{"compound": "O8ScTa2Y", "space_group": "No. 3", "system": "neutral hydrogen interstitial, relative to the pure elements, supercell of 24 atoms", "method": "DFT (r2SCAN)", "formation energy [eV]": 2.07}
{"compound": "SnSi7C2", "space_group": "Cm", "system": "neutral C vacancy (next to 2 Si), 30-atom cell, from the pure elements", "method": "rev-vdW-DF2", "remark": "doubtful: it includes the strain energy of another functional's geometry", "formation energy [eV]": 1.07}
{"compound": "SrCu2Al3", "space_group": "Cmcm", "method": "optPBE-vdW", "density of states within about 0.4 eV of the Fermi energy [states/eV per atom]": 0.247}
{"compound": "Al3CoTi2", "space_group": "No. 194", "system": "ruthenium incorporated on the cobalt sublattice, x_Ru = 16.7%", "method": "DFT (r2SCAN)", "density of states within about 0.4 eV of the Fermi energy [states/eV per atom]": 0.635, "spin polarisation near the Fermi level [%]": 5.76, "total spin moment m_s of the cell [μ_B]": 14.7, "max. atomic spin moment m_s [μ_B]": 0.779}
{"compound": "C15 Fe2La", "method": "DFT (r2SCAN)", "unit-cell edge length a [Å]": 7.556}
{"compound": "Hf2InN", "space_group": "No. 160", "method": "PET-OMat-S (machine-learned potential)", "mean atomic volume [A^3/atom]": 17.0}
{"compound": "Cu3O5Sr2", "space_group": "No. 65", "system": "carbon incorporated on the oxygen sublattice (site 1 of 3), x_C = 10%", "method": "hybrid DFT (HSE06)", "density of states within about 0.4 eV of the Fermi energy [states/eV per atom]": 0.232}
{"compound": "S2Se3TeZn6", "space_group": "No. 115", "system": "neutral sulfur vacancy, relative to the pure elements, supercell of 24 atoms", "method": "r2SCAN+D4+SOC", "remark": "doubtful: it includes the strain energy of another functional's geometry", "formation energy [eV]": 3.98}